Simulation summary

When an adsorbed rhodium cluster of 4 atoms on clean MgO(100) (unreacted with the surface) is calculated with HSE06+D3(BJ)//r2SCAN+rVV10 (remark: the same calculation in r2SCAN+rVV10 missed its lab check), the energy of the heaped or upright form less the flat-lying form is 0.03 eV.
We ran DFT-r2SCAN on an O atom (bonded to 2 In, 1 Ga and 1 Zn at 1.82 to 2.27 Å) in reduced-density amorphous InGaZnO₄ (ρ = 5.24 g cm⁻³) (defect-free, quenched sample 7) (remark: such values missed their lab check; a learned potential made the glass) and found that its quadrupole coupling C_Q of ¹⁷O is -4.05 MHz and its field-gradient asymmetry η is 0.21.
When a C atom occupying a Si lattice site neighboring an O atom occupying a N lattice site (C_Si–O_N) in beta-Si₃N₄ (in its lowest form at each charge) is calculated with DFT-r2SCAN (remark: the supercell may bias an open shell's anisotropy; not checked against measurements), the slope of the formation energy with tensile biaxial strain in the (001) plane (charge 0) is 18 meV/%, the slope of the formation energy with tensile strain under uniaxial stress along [100] (charge 0, minimum over orientations) is -73 meV/% and the slope of the formation energy with tensile strain under uniaxial stress along [100] (charge 0, maximum over orientations) is 112 meV/%.
We ran HSE06 on r2SCAN geometries on an In atom (bonded to 4 O; to 5 O without the defect; 2.52 Å from the defect) at an O vacancy (charge 0; the missing O was bonded to 3 In; nearest metals In at 1.9 Å, In at 2.5 Å, In at 2.5 Å, In at 3.1 Å and In at 3.3 Å) in a-InZnO (In:Zn = 5:1) (remark: such values missed their lab check, which had only other elements; a learned potential made the glass; it may ionize in a larger cell) and found that its quadrupole coupling C_Q of ¹¹⁵In is 652 MHz.
We ran BEEF-vdW on rev-vdW-DF2 geometries on an ordered monolayer of the silanetriol C11H26O4Si (O-H* + R-Si(OH)3 → O-Si(OH)2R* + H2O, R = 11-hydroxyundecyl) on hydroxylated α-Al2O3(0001), with 15.3 bridging OH per nm² (remark: this kind of calculation missed its lab check; the silanes aren't cross-linked) and found that its packing density with the lowest energy per molecule (out of 3.41 and 5.11) is 3.41 molecules/nm².
We ran HISS on H interstitial in amorphous In-Ga-Zn-O (In:Ga:Zn = 2:3:1) (174-atom sample no. 1, Fermi level at the conduction band minimum, against ½H2) (remark: a learned potential made the glass; not checked against measurements) and found that its formation energy at the most stable site (charge +1) is -0.49 eV and its formation energy at the most stable site (charge -1, counting only the hydride at -1) is 0.55 eV.
When a slab model of the monoclinic HfO₂ (011) surface (P21/c, free-standing, 6 cation layers) (bare) is calculated with r2SCAN+rVV10 (remark: not checked against measurements), the spacing between cation layers 1 and 2 (counted from the surface, mean of both faces) is 1.243 Å, the spacing between cation layers 2 and 3 (counted from the surface, mean of both faces) is 2.293 Å and the spacing between cation layers 3 and 4 (counted from the surface, mean of both faces) is 1.435 Å.
We ran r2SCAN+rVV10 on AlN (wurtzite), Ga content 4.17% and La content 4.17% of cation sites (stress-free, one quasi-random Al44Ga2La2N48 cell) and found that its effective coordination number of N is 3.9 and its mean bond length of N is 1.901 Å.
We ran ωB97M-V//PBE0-D3(BJ) on the gas-phase reaction MgCp2(CO) → MgCp2 + CO (remark: not checked against measurements; a ligand is only loosely held) and found that its bond dissociation enthalpy at 298 K is 4.7 kJ/mol, its Gibbs energy of reaction at 298 K and 1 bar is -20 kJ/mol, its Gibbs energy of reaction at 500 K and 1 bar is -41 kJ/mol and its Gibbs energy of reaction at 700 K and 1 bar is -62 kJ/mol.
We ran BEEF-vdW on rev-vdW-DF2 geometries on an ordered monolayer of the phosphonic acid C8H19O3P (R-PO(OH)2 → RPO3H* + ½ H2, R = octyl) on bare Mo(110) (4.77 molecules per nm², 1 per cell) (remark: this kind of calculation missed its lab check; such changes were mostly too negative) and found that its change in work function on coating is -2.58 eV.
We ran r2SCAN+rVV10 on ZrCl4 adsorbed on a full inhibitor layer of (dimethylamino)trimethylsilane (bound by SiMe3(NMe2) + H* → SiC3H9* + C2H7N; 2.8 per nm²) on amorphous SiO2 with 4.1 OH per nm² (1.45 nm² cell) (remark: one patch of a glass that a learned potential made; the slab has a lower form) and found that its shortest distance from the molecule's Zr to an inhibitor's C is 2.93 Å, its height of the precursor's Zr above the undisturbed layer's top heavy atom is 0.3 Å and its net Bader charge of the adsorbed molecule is -0.02 e.
When gaseous ZrCp(NH2) (name: amido(cyclopentadienyl)zirconium) is calculated with B2GP-PLYP-D3(BJ)//ωB97X-D3(BJ) (remark: the singlet is spin-contaminated, so the true gap is probably about twice this), the electronic energy of the singlet relative to the triplet is 0.14 eV.
We ran DFT-PBEsol on Mo at the (20-21)[1-210] symmetric tilt grain boundary in hcp Ru (one solute atom per 0.72 nm²) (remark: only its sign in r2SCAN was checked against measurements) and found that its Rice-Wang change in the work of separation per solute atom (negative if embrittling) (solute left where the cleavage finds it) is 0.13 eV.
When acetone adsorbed on bare CoSi2(111), ending in a Si-Co-Si trilayer (coverage 0.91 per nm², intact) is calculated with vdW-DF2 (remark: a bond of the surface opens), the shortest bond from adsorbate O to surface Si is 1.70 Å.
When Al(CH₃)* dissociation into Al* and CH₃* on Co(0001) is calculated with harmonic transition-state theory on rev-vdW-DF2 (remark: this method missed its lab check on barriers), the log10 of the forward rate constant in s⁻¹ (200 °C) is -0.6, the log10 of the forward rate constant in s⁻¹ (300 °C) is 1.5, the log10 of the forward rate constant in s⁻¹ (400 °C) is 3.0 and the log10 of the backward rate constant in s⁻¹ (300 °C, per site at unit coverages) is 7.1.
When SiICH₃ on the Si-terminated (10-12) surface of TaSi₂ is calculated with rev-vdW-DF2 (remark: some starts fell apart, so it may be short-lived), the shortest bond from adsorbate Si to surface Si is 2.41 Å, the shortest bond from adsorbate Si to surface Ta is 2.53 Å, the shortest bond from adsorbate I to surface Si is 3.13 Å, the shortest bond from adsorbate I to surface Ta is 3.26 Å, the C-H bond length within the adsorbate is 1.10 Å and the C-Si bond length within the adsorbate is 1.88 Å.
We ran HSE06-D3(BJ)//r2SCAN+rVV10 with a CCSD(T) cluster correction on the etch step (*Ge)(*GeH)(*Si)Si(OH) + HBr(g) → (*Ge)(*GeH)(*Si)SiBr + H2O(g) (HBr replacing OH) on Si₀.₅Ge₀.₅(100) surface with OH on the Si atom and H on the Ge atom of every dimer, on alternating sides of the dimer row (at the Si that starts bonded to O at 1.66, Si at 2.36, Ge at 2.40 and Ge at 2.47 Å, whose 1.66 Å bond breaks, 1.22 nm² cell) (remark: not checked against measurements; one random arrangement of the alloy) and found that its adsorption energy before reaction (negative if bound) is -0.41 eV, its reaction energy (from the separated reactants to the separated products) is -0.35 eV, its reaction energy (from the separated reactants to the adsorbed products, before desorption) is -0.70 eV and its desorption energy of the gaseous product is 0.35 eV.
We ran HSE06 ΔSCF on r2SCAN+rVV10 geometries on a surface Si atom (bonded to H and 2 Si, and to C of the adsorbate; 0.1 Å above the adsorbate-free surface's top heavy atom; one of 2 alike) beside reacted NiCp2 (inserted into a surface Si-Si bond) on Si(100)-(2×1), with one H on each dimer atom (coverage 0.85 per nm²) (remark: its lab check passed, but had no case like this; other products may be lower) and found that its core-level Si 2p3/2 binding energy (from the vacuum level of the adsorbate-free surface, calibrated to one measured line) is 104.25 eV and its core-level Si 2p3/2 binding-energy shift (relative to the substrate's own line) is 0.34 eV.
We ran scalar-relativistic CCSD(T) on the Cu + Pb system (two neutral atoms in free space) (lowest electronic state found, head-on collision, by centre-of-mass energy) (remark: not checked against measurements; lacks spin-orbit coupling, which matters here) and found that its distance of closest approach (at 1 eV) is 1.918 Å, its distance of closest approach (at 3 eV) is 1.817 Å, its distance of closest approach (at 10 eV) is 1.631 Å, its distance of closest approach (at 30 eV) is 1.407 Å, its distance of closest approach (at 100 eV) is 1.149 Å and its distance of closest approach (at 300 eV) is 0.911 Å.
We ran harmonic transition-state theory on r2SCAN+rVV10//rev-vdW-DF2 on dissociation of adsorbed HCN into CH* and N* on Si-terminated Mo₅Si₃(110) (remark: the same calculation in rev-vdW-DF2 missed its lab check on barriers) and found that its log10 of the forward rate constant in s⁻¹ (200 °C) is 4.0, its log10 of the forward rate constant in s⁻¹ (300 °C) is 5.5, its log10 of the forward rate constant in s⁻¹ (400 °C) is 6.7, its log10 of the backward rate constant in s⁻¹ (300 °C, per site at unit coverages) is -1.9 and its log10 of the reaction probability per collision from the gas (300 °C) is 0.0.
We ran rev-vdW-DF2//r2SCAN+rVV10 on the reaction SiH3(nBu) → C4H11Si* + H* (by C-H scission; SiH3(nBu) = butylsilane) on clean W(110) (1.13 nm² cell) (remark: not checked against measurements) and found that its reaction energy (from the separated reactants to the adsorbed products) is -2.89 eV.
We ran DFT-r2SCAN on an O atom (bonded to 3 In and 1 Ga; 3.51 Å from the defect) at an O vacancy (charge +2; the missing O was bonded to 3 In and 1 Zn; nearest metals In at 2.3 Å, In at 2.4 Å, In at 2.4 Å, Zn at 2.7 Å and Ga at 3.6 Å) in amorphous phase of In-Ga-Zn-O with 4:1:1 cation stoichiometry (remark: such values missed their lab check; a learned potential made the glass; includes a lasting rearrangement of the glass; the sign means little, as η is near 1) and found that its quadrupole coupling C_Q of ¹⁷O is -2.13 MHz and its field-gradient asymmetry η is 0.92.
We ran scalar-relativistic r2SCAN on the In + Pb system (two neutral atoms in free space) (lowest electronic state found, spin-unrestricted) and found that its net number of unpaired spins (0.4 Å apart) is 1, its net number of unpaired spins (0.45 Å apart) is 1, its net number of unpaired spins (0.5 Å apart) is 1, its net number of unpaired spins (0.6 Å apart) is 3, its net number of unpaired spins (0.7 Å apart) is 1 and its net number of unpaired spins (0.8 Å apart) is 1.
When antipolar orthorhombic (Pbca) HfO2 with La on 12.5% of the cation sites and W on 6.25% of the cation sites (stress-free, one quasi-random Hf26La4W2O64 cell) is calculated with r2SCAN+rVV10, the effective coordination number of La is 6.9, the mean bond length of La is 2.380 Å, the effective coordination number of Hf is 6.6, the mean bond length of Hf is 2.137 Å, the effective coordination number of W is 5.9 and the mean bond length of W is 1.946 Å.
When a surface Ti atom (bonded to 5 N, and to 2 C of the adsorbate; 0.1 Å below the adsorbate-free surface's top heavy atom) beside intact adsorbed benzaldehyde on bare TiN(100) surface (coverage 0.86 per nm²) is calculated with PBEsol ΔSCF on r2SCAN+rVV10 geometries (remark: its lab check passed, but had no case like this), the core-level Ti 2p3/2 binding-energy shift (relative to the substrate's own line) is 0.14 eV.
When Hf(NMe2)4 adsorbed on bare Ti(0001) (coverage 0.84 per nm², intact) is calculated with r2SCAN+rVV10 (remark: this method missed its lab check; may include a change of the slab's magnetic state; the slab's magnetism is unchecked; the slab's magnetism is probably much exaggerated; at best metastable, as a reacted form is lower in r2SCAN+rVV10), the adsorption energy (negative if bound) is -3.14 eV.
When Ge on Si's site next to interstitial H in 4H-SiC (P63mc) (4H polytype, charge 0, spin 1/2, on the quasi-cubic site of Si, about Cs symmetry, nucleus: Si with 4 C at 1.87 to 1.89 Å, 3.97 Å from the atom with the most spin, mean of 2 alike) is calculated with DD-PBE0 on HSE06 geometries (remark: this charge is never the stable one), the net spin on the atom (in its Voronoi cell) is 0.016 electrons.
When an In atom (bonded to 6 O; 3.88 Å from the defect) at an O vacancy holding one H (charge +1; as H on metal; the missing O was bonded to 1 In, 1 Ga and 2 Zn; nearest metals Ga at 1.8 Å, Zn at 2.0 Å, Zn at 2.4 Å, In at 2.6 Å and Zn at 3.5 Å) in amorphous phase of In-Ga-Zn-O with 2:1:3 cation stoichiometry is calculated with DFT-r2SCAN (remark: such values missed their lab check, which had only other elements; a learned potential made the glass; the sign means little, as η is near 1), the quadrupole coupling C_Q of ¹¹⁵In is 226 MHz and the field-gradient asymmetry η is 0.92.
When a Ti atom (bonded to 1 O at 1.80 Å and 5 N at 2.13 to 2.35 Å; in the electrode's outer plane) in a stack of amorphous Ta2O5 between TiN(001) electrodes with 5.2 more O per nm² is calculated with LAK ΔSCF on r2SCAN geometries (remark: atoms' shifts narrowly missed their lab check; one small model of the interface), the core-level Ti 2p3/2 binding energy (from the Fermi level, calibrated to one measured line) is 456.03 eV and the core-level Ti 2p binding-energy shift (relative to the mean line inside the electrode) is 1.11 eV.
We ran ωB97M-V//ωB97X-D3(BJ) on gaseous Ru(allyl)I (name: (allyl)iodoruthenium) (remark: not checked against measurements; probably a little low, as the bonds to iodine come out too short) and found that its vertical electron affinity is 1.80 eV and its anion vertical detachment energy is 1.98 eV.
We ran HSE06 (partly with r2SCAN force constants) + T-matrix and Boltzmann transport on Al on B's site in cubic BAs (F-43m) (neutral, 1e20 defects/cm³) (remark: the same calculation in r2SCAN missed its lab check) and found that its lattice thermal conductivity at 300 K (with only the defect's mass change) is 968 W/(m K) and its lattice thermal conductivity at 300 K (with only the defect's force-constant change) is 210 W/(m K).
We ran B2GP-PLYP-D3(BJ)//ωB97X-D3(BJ) on the gas-phase dissociative ionization e⁻ + acac → CH3CCHC(O)CH3⁺ + O + 2 e⁻ (parent molecule: the neutral radical of the acetylacetonato ligand) (remark: not checked against measurements) and found that its thermochemical threshold energy at 0 K is 12.77 eV.